Calculated properties

- antipolar orthorhombic (Pbca) ZrO2 with Sr on 6.25% of the cation sites and compensating vacancies on 3.12% of the O sites, clamped to the polar phase's (001) plane at +2% biaxial strain, in its own lowest orientation, one quasi-random Zr30Sr2O62 cell: r2SCAN+rVV10 average Bader charge of Sr 1.61 e, average Bader charge of Zr 2.68 e, average Bader charge of O -1.35 e